PBE predicts that In4GaAlP6 (Cm) ([100] axis strained uniaxially by -3%) (remark: doubtful: the cell isn't fully relaxed) has a hole effective mass mh* harmonically averaged over directions of 0.191 mₑ, an E_strain of 4.556 meV/atom and a stress along the uniaxial loading direction (positive for tension) of -1.947 GPa.
SevenNet-0 (machine-learned potential) gives GeSiN2O (P21) (-3% biaxial strain parallel to (100)) a mean atomic volume of 12.6 Å³ per atom.
GW (G₀W₀@PBE) gives Al4TeSe2S (P3m1) a calculated energy gap of 1.44 eV.
r2SCAN+rVV10 gives HfSi2GeO8 (Pm) a Debye temperature ΘD from the average sound velocity of 355.3 K.
PBE gives ZrHfSi2 (Pmmm) a D(E) averaged from about 0.2 eV below to about 0.2 eV above EF of 0.452 states/eV per atom and a Fermi-surface average of vF of 4.072 10⁵ m/s.
r2SCAN+D3(BJ) predicts that CdZnCl4 (C2/m) has a G_Hill of 12.42 GPa and a Hill-averaged Young's modulus of 31.93 GPa.
PBEsol gives FeCoPt2 (Fm-3m) (remark: not the ground state) a largest on-site spin moment of 2.991 Bohr magnetons.
WC gives HfZrCSe (R3m) (+2.4% biaxial strain parallel to (0001)) (remark: doubtful: the smearing may have much effect on the result) a DOS at the Fermi level of 0.220 states/eV per atom.